| compound | space group | system | functional | result |
|---|---|---|---|---|
| monoclinic BST50 | Cm, monoclinic | - | MACE-MPA-0+D3(BJ) (machine-learned potential) | lowest zone-center optical phonon frequency (negative if imaginary) 99.65 cm-1 |
| rhombohedral ZnMgO$_{2}$ | R3m, rhombohedral | - | rigid-ion Morse (force field) | cell volume per atom 11.9 Å³/atom |
| orthorhombic NiRu$_{3}$ | Pmmm, orthorhombic | (001) biaxial strain, ε = +2% | PBEsol | cell volume per atom 13.0 Å³/atom |
| hexagonal TlScS$_{2}$ | P6$_{3}$/mmc, hexagonal | (10$\bar{1}$0) biaxial strain, ε = -1.2% | PBE | direction-averaged hole mass m$_{h}$ (harmonic mean) 0.329 m₀; total energy per atom referenced to zero strain 2.383 meV/atom; average of the two in-plane principal stresses (tension taken as positive) -1.300 GPa |
| monoclinic AlInN$_{2}$ | Cm, monoclinic | +3.6% uniaxial strain parallel to [010] | r2SCAN | longest Al–neighbour distance in the first coordination sphere 2.020 angstrom; mean transverse strain ε$_{trans}$ -0.994 % |
| MnP-type nickel germanide | - | [100], [010] shear strain component = +1.5% | PBE | average DOS within approximately ±0.2 eV of the Fermi level 0.326 states/eV per atom; total energy per atom referenced to zero strain 1.003 meV/atom; τ$_{shear}$ 1.560 GPa |
| Mn2FePd9 | P4/mmm | - | PBE | ΔH$_{f}$ -0.20 eV per atom |
| rhombohedral Zn$_{5}$Mg$_{2}$O$_{7}$ | R3m, rhombohedral | under 12 GPa pressure | AM05 | computed lowest direct bandgap 1.143 eV |